Simulation summary

r²SCAN predicts that TbNi3Cu2 (space group P6/mmm) (remark: 4f moments left out) has a magnetic moment of 0.00 μB per atom.
r²SCAN predicts that AgGaS2 (space group P3m1, no. 156) has a magnetic moment of 0.00 μB per atom.
r²SCAN predicts that Mo6GaGe (space group Pm-3, no. 200) has a magnetic moment of 0.00 μB per atom.
r2SCAN+rVV10 predicts that CdGeTeO6 (space group P312) has a magnetic moment of 0.00 μB per atom.
r2SCAN+rVV10 predicts that Cd3TeS2 (space group Cc, no. 9) has a magnetic moment of 0.00 μB per atom.
r2SCAN+rVV10 predicts that SrPtIn6 (space group P-6m2) has a magnetic moment of 0.00 μB per atom.
r2SCAN+rVV10 gives Ag2HgSnSe2S2 (space group P1, no. 1) a magnetic moment of 0.00 μB per atom.
r²SCAN gives ZnNi2SbO6 (space group R3) a magnetic moment of 0.00 μB per atom.
r²SCAN predicts that wurtzite-kesterite Ag2ZnSiS4 has a magnetic moment of 0.00 μB per atom.
r²SCAN predicts that HfZrIr (space group Fmmm, no. 69) has a magnetic moment of 0.00 μB per atom.
r2SCAN+rVV10 gives Mg2Ti3O8 (space group P6_3mc, no. 186) a magnetic moment of 0.00 μB per atom.
HSE06 predicts that CaZrP2 (space group R-3m, no. 166) has a magnetic moment of 0.00 μB per atom.
r2SCAN+rVV10 gives InTaSe2 (space group P-6m2, no. 187) a magnetic moment of 0.00 μB per atom.
HSE06 predicts that TiVO3 (space group R3c) has a magnetic moment of 0.00 μB per atom.
r2SCAN+rVV10 gives Tl6SeS2 (space group P31m, no. 157) a magnetic moment of 0.00 μB per atom.
r²SCAN predicts that Ba2ZnV2O8 (space group P21/c) has a magnetic moment of 0.00 μB per atom.
r²SCAN predicts that Ni2ZrGe (space group Pnma) has a magnetic moment of 0.00 μB per atom.
r2SCAN+rVV10 gives HgAu2SiTeS3 (space group Cm) a magnetic moment of 0.00 μB per atom.
HSE06+D3 gives Cu2ZnGeTe4 (space group I-4, no. 82) a magnetic moment of 0.00 μB per atom.
r²SCAN gives CaPb3Te4 (space group Pm-3m, no. 221) a magnetic moment of 0.00 μB per atom.
r2SCAN+rVV10 predicts that Sr2PH (space group P2_1/c, no. 14) has a magnetic moment of 0.00 μB per atom.
GGA-PBEsol gives In2GeTe (space group I-42d) a magnetic moment of 0.00 μB per atom.
r²SCAN gives GdSi2 (space group I41/amd) a magnetic moment of 0.00 μB per atom.
r²SCAN gives Y2Ni (space group C2/m, no. 12) (remark: the magnetic order is undecided) a magnetic moment of 0.18 μB per atom.